Simulation summary

HfTiSnS₆ [P3m1], neutral Sn-on-Ti antisite (Sn(Ti)), periodic cell with 36 atoms by DD-RSH-CAM → theoretical largest energy gap near the Fermi level 0.672 eV, theoretical energy separation between the highest filled and lowest empty states 0.672 eV
Zr₆N₅O [C2/m] by r²SCAN → lattice parameter along the a axis 5.625 angstrom, b-axis lattice constant 9.753 angstrom, unit-cell parameter c 5.617 angstrom, crystallographic density Dx 7.242 g cm⁻³, mean NN distance 2.252 angstrom, conventional-cell β 109.5 degrees
GaAl₇N₈ [Fmm2] by r²SCAN → theoretical largest energy gap near the Fermi level 3.563 eV, theoretical energy separation between the highest filled and lowest empty states 3.563 eV
BaRuSbO₆ [P312] by MS-B86bl → maximum local spin moment 1.986 Bohr magnetons